Within DFT-LDA, trigonal Sn2Sb2Te5 (P-3m1) is found to have a net magnetization of 0.00 μB/atom.
Within r2SCAN meta-GGA, orthorhombic Y3SiO (Pnma) (remark: the magnetic order is undecided) is found to have a net magnetization of 0.20 μB/atom.
Within r2SCAN meta-GGA, monoclinic Sc5TiN6 (C2/m) is found to have a net magnetization of 0.00 μB/atom.
tetragonal Ag16BiMg7O32 (I-4) was studied in GGA-PBEsol, where its net magnetization equals 0.00 μB/atom.
rhombohedral Na8Si7O18 (R-3m) was studied in r²SCAN+rVV10, where its net magnetization equals 0.00 μB/atom.
hexagonal ZrFe3 (P63/mmc) was studied in r2SCAN meta-GGA, where its net magnetization equals 1.63 μB/atom.
tetragonal YPdGa5 (P4/mmm) was studied in r2SCAN meta-GGA, where its net magnetization equals 0.00 μB/atom.
orthorhombic La2CuInSe5 (Pnma) was studied in HSE06 hybrid DFT, where its net magnetization equals 0.00 μB/atom.
Within r²SCAN+rVV10, rhombohedral YInTe2 (R-3m) is found to have a net magnetization of 0.00 μB/atom.
BeAl2SiN4 (Pc) was studied in r2SCAN meta-GGA, where its net magnetization equals 0.00 μB/atom.
Within r2SCAN meta-GGA, cubic Fe6Zn2C (Fm-3m) is found to have a net magnetization of 1.66 μB/atom.
Within HSE06 hybrid DFT, tetragonal BaGaN (P4/nmm) is found to have a net magnetization of 0.00 μB/atom.
Mg8Ga16Te16Se15S (P1) was studied in HSEsol, where its net magnetization equals 0.00 μB/atom.
trigonal NiMo2S4 (P-3m1) was studied in r²SCAN+rVV10, where its net magnetization equals 0.00 μB/atom.
rhombohedral Sr3Sc4O9 (R3) was studied in HSE06 hybrid DFT, where its net magnetization equals 0.00 μB/atom.
orthorhombic CdGaSbTe (Pmn21) was studied in r²SCAN+rVV10, where its net magnetization equals 0.00 μB/atom.
MnP-type RuAs was studied in r2SCAN meta-GGA, where its net magnetization equals 0.00 μB/atom.
triclinic HoSc15In16S48 (P1) was studied in HSE06+D3 (remark: 4f moments left out), where its net magnetization equals 0.00 μB/atom.
monoclinic Sc2Zr3N4 (C2/m) was studied in r2SCAN meta-GGA, where its net magnetization equals 0.00 μB/atom.
Within r2SCAN meta-GGA, NiGaGe (F-43m) is found to have a net magnetization of 0.00 μB/atom.
Within r2SCAN meta-GGA, rhombohedral Rb6PdSn2 (R-3m) is found to have a net magnetization of 0.00 μB/atom.
trigonal RbInMo2O8 (P-3m1) was studied in r2SCAN meta-GGA, where its net magnetization equals 0.00 μB/atom.
Within r2SCAN meta-GGA, tetragonal ordered Sc4.5Al1.5N (P4/mmm) (remark: the magnetic order is undecided) is found to have a net magnetization of 0.00 μB/atom.
Within r2SCAN meta-GGA, rhombohedral Y3Sc2Zr3N8 (R-3m) is found to have a net magnetization of 0.00 μB/atom.